According to r2SCAN+rVV10, a surface Ga atom (bonded to 3 P; 0.6 Å below the surface's top heavy atom; one of 6 alike) of bare GaP(110) has a smallest bond length d(Ga–P) of 2.31 Å and a maximum bond distance r_max(Ga–P) of 2.32 Å.